Computed values

## LuHf2ZrN5 in Cmcm, no. 63, (130) facet
r2SCAN meta-GGA results
specific surface energy: 1.67 J/m2

## ordered Ge0.5Si0.5O2 in C2/c, no. 15, compare: mixture
LDA against the same mixture relaxed again results
LDA energy relative to the mixture of competing phases: 86 meV per atom

## Pd4PbP8 in P-1, no. 2
r2SCAN meta-GGA results
magnetic moment: 0.00 μ_B/atom

## TlCuZn10S12 in P3, no. 143, (11-20) facet, against: water
r2SCAN meta-GGA results
E_vac − E_VBM (semilocal DFT): 5.51 eV
electron affinity E_ea calculated with a semilocal XC functional: 4.44 eV

## RhPdAuIn2 in Cmmm, (511) surface
r2SCAN meta-GGA results
remark: on (511), nearest to Rh
r2SCAN E_act for surface dissociation of H2 (gas-phase initial state): 0.05 eV

## Ta2WSn in P4/nmm, no. 129
r2SCAN meta-GGA results
computed VBM–CBM gap: 0.00 eV

## AgAlO2 in P63/mmc, no. 194
DFT (PBEsol) results
bulk modulus B: 171 GPa

## Mg26TiO27 in Fm-3m, no. 225
r2SCAN meta-GGA results
remark: the magnetic order is undecided
magnetic moment: 0.04 μ_B/atom